First-principles data

r²SCAN with HSE06 band edges run on rhombohedral K₂Cd(SeO₃)₂ (space group R3̄m), Cd-site Tb (Tb_Cd) finished: emission width at 300 K (hole capture at charge -1) = 0.68 eV
DFT-HSE06 run on Ba3MgPtO6 (space group R-3c), (10-11) surface, ending in Ba over O, from the bulk band edges finished: ionization potential = 4.54 eV
PBE0 run on monoclinic InGaZnO₄ (space group P2/m), O-site F next to an interstitial H atom (F_O–Hᵢ), compositionally ordered alloy finished: binding energy (positive if they attract) (F_O(+1) + H_i(+1) → F_O–H_i(+2)) = -0.09 eV
DFT-HSE06 run on orthorhombic Mg₂GaSbN₄ (space group Pmn2₁), missing Sb atom (v_Sb) finished: transition level above valence band (0/-1) = 2.34 eV, transition level below conduction band (0/-1) = 0.30 eV
DFT-HSE06 run on zinc-blende ZnS, Zn-site Ag next to a missing Zn atom (Ag_Zn–v_Zn) (remark: the host may rearrange around Ag_Zn–v_Zn(0); Ag_Zn–v_Zn can rearrange into a lower defect) finished: transition level above valence band (0/-1) = 0.57 eV, transition level below conduction band (0/-1) = 2.80 eV
r²SCAN with HSE06 band edges run on wurtzite SiC, missing Si atom (v_Si) finished: transition level above valence band (-2/-3) = 2.76 eV, transition level below conduction band (-2/-3) = 0.40 eV, transition level above valence band (-3/-4) = 3.14 eV, transition level below conduction band (-3/-4) = 0.02 eV
r²SCAN+rVV10 with HSE06 band edges run on monoclinic Mg₂Cd₂Te₃Se (space group C2), Cd-site Ce (Ce_Cd), under the most favorable growth conditions for the defect (remark: further charges may be stable) finished: formation energy with Fermi level at valence band top (charge +2) = 0.34 eV, formation energy with Fermi level at valence band top (charge +1) = -0.02 eV, formation energy with Fermi level at valence band top (charge 0) = 2.16 eV
r²SCAN with HSE06 band edges run on monoclinic GaAl₇N₈ (space group Cm), Ga-site Er (Er_Ga), under the most favorable growth conditions for the defect finished: formation energy with Fermi level in mid gap = 2.00 eV
DFT-r2SCAN run on baddeleyite-type HfO₂, Hf-site Mg next to Hf-site Sc (Mg_Hf–Sc_Hf) finished: binding energy (positive if they attract) (Mg_Hf(0) + Sc_Hf(-1) → Mg_Hf–Sc_Hf(-1)) = 0.28 eV, binding energy (positive if they attract) (Mg_Hf(-2) + Sc_Hf(-1) → Mg_Hf–Sc_Hf(-3)) = -0.35 eV
r²SCAN with HSE06 band edges run on tetragonal LiGeBO₄ (space group I4̄), Ge on the Li site (Ge_Li) (remark: further charges may be stable) finished: zero phonon line (electron capture at charge +3) = 4.52 eV, relaxation energy (electron capture at charge +3) = 1.37 eV, mean phonon energy (electron capture at charge +3) = 73 meV, lower bound on the Huang Rhys factor (electron capture at charge +3) = 18.6, classical barrier to nonradiative capture (electron capture at charge +3) = 1.81 eV, emission peak if radiative (electron capture at charge +3) = 3.15 eV
DFT-r2SCAN run on tetragonal TaW(100) slab (space group P4/nmm), TaW termination above TaW finished: outer atoms move out from slab middle (Ta) = -0.05 Å, outer atoms move out from slab middle (W) = -0.16 Å
DFT-r2SCAN run on alpha-Al₂O₃ (space group R3̄c), Al-site Ga next to Al-site Mg (Ga_Al–Mg_Al) (remark: some electrons of Ga_Al–Mg_Al(-3) may be the host's own) finished: metastable transition level above valence band (-2/-3) = 6.80 eV